DFT results

compound  space group  system  functional  remark  result
amorphous InGaZnO4  -  O atom (bonded to 3 In; 2.71 Å from the defect) at an O vacancy (charge 0; the missing O was bonded to 3 In and 1 Ga; nearest metals Ga at 1.8 Å, In at 2.0 Å, In at 2.3 Å, In at 2.6 Å and Ga at 3.6 Å)  LAK on r2SCAN geometries  such values missed their lab check; a learned potential made the glass; it may ionize in a larger cell  quadrupole coupling C_Q of ¹⁷O 4.51 MHz
NH2 adsorbed on a free monolayer of h-BN  -  coverage 0.74 per nm², intact  r2SCAN+rVV10  -  shortest nonbonded distance from adsorbate N to surface B 2.92 Å; largest change in N-H bond length on adsorption 0.001 Å
adsorbed HCl on bare Rh(111)  -  coverage 1.01 per nm², intact  rev-vdW-DF2  the same calculation in r2SCAN+rVV10 missed its lab check; at best metastable, as a reacted form is lower in r2SCAN+rVV10  adsorption energy (negative if bound) -0.33 eV
zinc-blende GeSi  F-43m  interstitial Na, ordered model, charge +1, no free-carrier scattering, 1e20 defects/cm³  r2SCAN + T-matrix and Boltzmann transport  this method missed its lab check on dopants that give free carriers; the real, disordered material conducts heat much less well  lattice thermal conductivity at 300 K (with only the defect's force-constant change, as if it had no mass) 87.9 W/(m K)
NiSi2 (nickel disilicide)  Fm-3m  interstitial copper  r²SCAN  the real crystal may never be dilute in its defects  relaxation volume (192-site supercell) 11.2 Å³; distance from the defect atom to the nearest Si atom 2.44 Å; Bader charge of the Cu defect atom 0.13 e
180° polarization domain wall on (31-40) in wurtzite-structure GaN  -  an IDB* with a kink every 3½ cells, whose step moves those kinks, at +2% biaxial strain across the polar axis  r²SCAN  not checked against measurements  wall energy 317.6 mJ/m²; barrier for the whole wall to move one step 132.2 mJ/m²; change in polarization across the wall 252.7 μC/cm²
transition state for the gas-phase protolysis reaction TaCl5 + HCOOH → Ta(HCOO)Cl4 + HCl  -  singlet path  ωB97X-D3(BJ)  -  H-Cl distance (forming bond) 1.29 Å; H-Cl Mayer bond order (forming bond) 0.95
tetragonal (P42/nmc) HfO2 co-doped with Gd on 12.5% and Ce on 6.25% of the cation sites, with compensating vacancies on 3.12% of the O sites  -  stress-free, one quasi-random Hf26Gd4Ce2O62 cell  r²SCAN  the same calculation in r2SCAN+rVV10 missed its lab check; the tetragonal cell is distorted, and is tetragonal only on average  mean static permittivity (at fixed strain) 28.6; lowest principal static permittivity (at fixed strain) 26.2; middle principal static permittivity (at fixed strain) 27.6; highest principal static permittivity (at fixed strain) 32.0
N-doped amorphous In-Zn-O (one N_O, In:Zn = 1:3)  -  charge +1, as N bonded to an O, with O bonded to Zn at 1.99 Å, In at 2.21 Å, In at 2.27 Å, and N bonded to Zn at 2.01 Å, In at 2.20 Å, In at 2.23 Å  r²SCAN  a learned potential made the glass  O-N bond length 1.525 Å; highest harmonic wavenumber of the defect's atoms, with the host held 757 cm-1; Bader charge of that O -0.92 e; Bader charge of that N -0.83 e
gas-phase abstraction Rh(C2H4)2(acac) + CH3 → Rh(CH3C(O)CHC(CH2)O)(C2H4)2 + CH4  -  acac: acetylacetonate  transition-state theory with Eckart tunneling on ωB97M-V//ωB97X-D3(BJ)  not checked against measurements  log10 of the reaction probability per collision (100 °C, high-pressure limit) -8.4; log10 of the reaction probability per collision (200 °C, high-pressure limit) -7.5; log10 of the reaction probability per collision (300 °C, high-pressure limit) -6.9; log10 of the reaction probability per collision (400 °C, high-pressure limit) -6.4
gas-phase electron-impact dissociative ionization CFBr2 + e⁻ → Br⁺ + CFBr + 2e⁻  -  -  CCSD(T)//ωB97X-D3(BJ)  not checked against measurements  thermochemical threshold energy at 0 K 13.50 eV
P42/nmc tetragonal ZrO2:(Ta,N), Ta on 12.5% of cation sites, N on 6.25% of anion sites  -  stress-free, one quasi-random Zr28Ta4O60N4 cell  r2SCAN+rVV10  -  effective coordination number of N 2.6; mean bond length of N 2.040 Å
the gas-phase dissociation InMe(PH3)⁻ → InMe⁻ + PH3  -  -  ωB97M-V//ωB97X-D3(BJ)  not checked against measurements; more diffuse functions might bind the anion more  dissociation energy at 0 K 0.04 eV
bare W(110)  -  one impact of a neutral 25 eV Ar atom, incident along the normal, on a line that passes 1.57 Å from W at the top and 1.69 Å from W at the top, slab at 0 K, depths below the host's highest atom, negative above it  r2SCAN molecular dynamics  one trajectory, not a mean  kinetic energy of the slab (at 35 fs) 1.68 eV; kinetic energy of the slab (at 61.9 fs) 13.34 eV; kinetic energy of the slab (at 78.2 fs) 9.26 eV; kinetic energy of the slab (at 91.7 fs) 7.73 eV; kinetic energy of the slab (at 117.5 fs) 7.28 eV; kinetic energy of the slab (at 130.5 fs) 5.69 eV
the gas-phase ligand exchange VOCl3 + Si2H6 → VH(O)Cl2 + SiH3SiH2Cl  -  -  transition-state theory with Eckart tunneling on PBE0-D3(BJ)//ωB97X-D3(BJ)  not checked against measurements  log10 of the rate constant in cm³ molecule⁻¹ s⁻¹ (100 °C, high-pressure limit) -26.9; log10 of the rate constant in cm³ molecule⁻¹ s⁻¹ (200 °C, high-pressure limit) -24.3; log10 of the rate constant in cm³ molecule⁻¹ s⁻¹ (300 °C, high-pressure limit) -22.5; log10 of the rate constant in cm³ molecule⁻¹ s⁻¹ (400 °C, high-pressure limit) -21.3
gas-phase ion-pair formation e⁻ + PH(iPr) → PH⁻ + iPr⁺ + e⁻  -  -  CCSD(T)//ωB97X-D3(BJ)  not checked against measurements  thermochemical threshold energy at 0 K 9.09 eV
ZnO (zinc oxide)  -  sulfur atom occupying an oxygen lattice site next to interstitial hydrogen, charge +1, Cs symmetry, local vibrational mode: the 2nd highest of 4 found about its light atoms, a bend or wag of H across its bond to O  RPBE at r2SCAN's lattice  further local modes may be missing  harmonic wavenumber 899 cm-1
amorphous In-Ga-Zn oxide (In:Ga:Zn = 2:1:1)  -  H atom (neighbours Zn at 1.68 Å (which has 3 O), Ga at 1.70 Å (4 O); nearest O at 2.44 and 2.52 Å; H at 1.94 Å) at an O vacancy holding two H (charge +1; as two H on metals; the missing O was bonded to 1 In, 1 Ga and 1 Zn; nearest metals Zn at 1.7 Å, Ga at 2.0 Å, In at 2.3 Å, Ga at 2.8 Å and Zn at 3.6 Å)  LAK on r2SCAN geometries  a learned potential made the glass; the structure isn't a minimum in HSE06; this form is never the stable one in HSE06  net s spin on the atom (in its PAW sphere) 0.100 electrons
TiSi2 (titanium disilicide)  Fddd  C54 structure, axes b < a < c, in tension along [011], other stresses relaxed  r²SCAN  -  distance between the Si-Si neighbours that the load stretches most (at 0% tensile strain) 2.519 Å; distance between the Si-Si neighbours that the load stretches most (at 1% tensile strain) 2.537 Å; distance between the Si-Si neighbours that the load stretches most (at 2.5% tensile strain) 2.565 Å; distance between the Si-Si neighbours that the load stretches most (at 5% tensile strain) 2.616 Å; distance between the Si-Si neighbours that the load stretches most (at 7.5% tensile strain) 2.670 Å; distance between the Si-Si neighbours that the load stretches most (at 10% tensile strain) 2.727 Å
amorphous In-Ga-Zn oxide (In:Ga:Zn = 1:1:4)  -  In atom (neighbours O at 2.08, 2.11, 2.12, 2.14 and 2.18 Å; nearest metal Zn at 3.01 Å; 4.72 Å from the defect) at an O vacancy (charge +1; the missing O was bonded to 4 Zn; nearest metals Zn at 1.9 Å, Zn at 1.9 Å, Zn at 2.7 Å, Zn at 2.7 Å and Zn at 3.4 Å)  HSE06 on r2SCAN geometries  not checked against measurements; a learned potential made the glass; it may ionize in a larger cell; this method's Ga and In couplings were 30 to 70% too small in two measured radicals; the isotropic part lacks core polarization; this form is never the stable one in HSE06  isotropic ¹¹⁵In hyperfine coupling 63.0 MHz; principal ¹¹⁵In hyperfine value (smallest in size) 61.8 MHz; principal ¹¹⁵In hyperfine value (middle in size) 63.0 MHz; principal ¹¹⁵In hyperfine value (largest in size) 64.1 MHz
F⁻ formation from gaseous SiHFClBr by electron-induced ion-pair dissociation, leaving SiHClBr⁺  -  -  ωB97M-V//ωB97X-D3(BJ)  not checked against measurements  thermochemical threshold energy at 0 K 10.87 eV
polar orthorhombic (Pca21) Hf0.5Zr0.5O2 with In on 3.12% of the cation sites and Ta on 3.12% of the cation sites  -  stress-free, one quasi-random Hf15Zr15InTaO64 cell  r2SCAN+rVV10  -  mean static permittivity (at fixed strain) 23.0; static permittivity along the long axis a (at fixed strain) 20.2; static permittivity along b (at fixed strain) 24.9; static permittivity along the polar axis c (at fixed strain) 23.9
interstitial N2 in a-InGaZnO with In:Ga:Zn = 1:2:1  -  at a site beside a void where it rests at charge 0 as an N2 molecule, with N bonded to no metal, and N bonded to no metal, Fermi level at the conduction band minimum, against N2 gas  HSE06 (relaxed in HSE06)  a learned potential made the glass; not checked against measurements; without dispersion; one site in one model; includes a lasting rearrangement of the glass  formation energy (charge 0) 1.42 eV
the gas-phase dissociative ionization e⁻ + MgCl(OiPr) → Mg(OiPr) + Cl⁺ + 2 e⁻  -  -  r2SCAN-D4//ωB97X-D3(BJ)  not checked against measurements  thermochemical threshold energy at 0 K 17.74 eV
HfO2 (hafnium oxide)  Pca2_1  interstitial hydrogen next to interstitial hydrogen, in its lowest form at each charge  HSE  the pair may not be bound; not checked against measurements  transition level above valence band (+2/0) 3.83 eV; pressure coefficient of the transition level's height above the valence band (+2/0) 4 meV/GPa; pressure coefficient of the transition level's depth below the conduction band (+2/0) 5 meV/GPa
the gas-phase ion-pair formation e⁻ + CuCl(OH) → CuCl⁺ + OH⁻ + e⁻  -  -  ωB97M-V//ωB97X-D3(BJ)  not checked against measurements  thermochemical threshold energy at 0 K 10.79 eV
the reaction Mo(acac)* + H* → Mo* + Hacac* on Mo(321)  -  Hacac: acetylacetone (enol), acac: acetylacetonate  RPBE//rev-vdW-DF2  this method puts whole depositions too far uphill  reaction energy (each species adsorbed separately) 0.79 eV
m-zirconia  -  nitrogen atom occupying an oxygen lattice site next to interstitial hydrogen, charge +2, at a 3-fold site of O, C1 symmetry  HSE06 at r2SCAN's lattice  -  distance H···O (to the nearest acceptor that the defect's H faces) 2.137 Å; bond length N-H (at the defect) 1.019 Å
gas-phase ion-pair formation e⁻ + AlMe(NCO) → AlMe⁺ + NCO⁻ + e⁻  -  -  CCSD(T)//ωB97X-D3(BJ)  not checked against measurements  thermochemical threshold energy at 0 K 8.00 eV
rutile-type TiO2 with 1 substitutional Ba on the Ti sublattice and 2 interstitial H per 16-formula-unit cell  -  lowest arrangement found, stress-free, space group P1  LDA  not checked against measurements; the rutile cell is partly reconstructed; the rutile cell can't hold a distortion that may lower it  calculated band gap 2.09 eV
Cu in place of one Mo atom 4.1 Å below the Si-terminated Mo3Si(110) surface  -  -  r2SCAN+rVV10 on rescaled rev-vdW-DF2 geometries  the same calculation in rev-vdW-DF2 missed its lab check on pure metals  substitution energy (Cu taken from solid Cu, Mo returned to solid Mo) 1.85 eV
amorphous InGaZnO_x (In/Ga/Zn molar ratio 1/3/2)  -  O atom (neighbours Ga at 1.85 Å (which has 4 O), Ga at 1.87 Å (4 O), Zn at 2.14 Å (3 O), Zn at 2.31 Å (4 O); 2.53 Å from the defect) at an O vacancy (charge 0; the missing O was bonded to 1 Ga and 3 Zn; nearest metals Zn at 1.4 Å, Ga at 1.6 Å, Zn at 2.0 Å, Zn at 2.0 Å and Ga at 3.1 Å), 1 eV broadening, energy scale calibrated to ZnO's measured peak  r2SCAN with half a core hole  such values missed their lab check; a learned potential made the glass  onset of the O K-edge absorption (where the cross-section reaches 0.25 Mb) 532.80 eV; centroid of the O K-edge absorption (over 528 to 548 eV) 538.78 eV; peak energy of the O K-edge absorption (1st of 2 peaks) 535.8 eV; peak energy of the O K-edge absorption (2nd of 2 peaks) 546.6 eV